{"formula": "tetragonal Mo2N2SiTi", "sg": "No. 99", "xc": "PBEsol", "density of states within about 0.2 eV of the Fermi level [states/eV per atom]": 0.901}
{"formula": "tetragonal AsLaPt", "sg": "No. 109", "xc": "LDA", "density of states within about 0.2 eV of the Fermi level [states/eV per atom]": 0.493}
{"formula": "monoclinic NbS3Te3W2", "sg": "No. 8", "xc": "r²SCAN+D3(BJ)", "density of states within about 0.2 eV of the Fermi level [states/eV per atom]": 0.371}
{"formula": "orthorhombic CoCuO4", "sg": "No. 65", "case": "cell parameters taken from IrCuO4", "xc": "LDA", "density of states within about 0.2 eV of the Fermi level [states/eV per atom]": 0.846, "spin polarisation near the Fermi level [%]": -20.94, "largest spin moment on one atom [μB]": 0.959}
{"formula": "cubic AsTe", "sg": "No. 225", "case": "under uniaxial strain of -0.5% in the [001] direction", "xc": "PBEsol+SOC", "density of states within about 0.2 eV of the Fermi level [states/eV per atom]": 0.501, "mean Fermi velocity [10⁵ m/s]": 15.18, "energy relative to the unstrained cell [meV/atom]": 0.275, "uniaxial stress, positive in tension [GPa]": -0.717}
{"formula": "trigonal CoFeNi", "sg": "No. 156", "case": "cell parameters taken from RuCoNi", "xc": "r2SCAN", "density of states within about 0.2 eV of the Fermi level [states/eV per atom]": 0.970, "spin polarisation near the Fermi level [%]": -71.59, "largest spin moment on one atom [μB]": 2.941}
{"formula": "β-ditantalum nitride", "case": "+1.5% (0001) biaxial strain", "xc": "LDA", "density of states within about 0.2 eV of the Fermi level [states/eV per atom]": 0.354, "energy relative to the unstrained cell [meV/atom]": 8.589, "mean in-plane stress, positive in tension [GPa]": 7.315}
{"formula": "cubic AuCo4Ta", "sg": "No. 216", "xc": "HSE06", "density of states within about 0.2 eV of the Fermi level [states/eV per atom]": 0.559, "spin polarisation near the Fermi level [%]": -22.10, "largest spin moment on one atom [μB]": 2.069}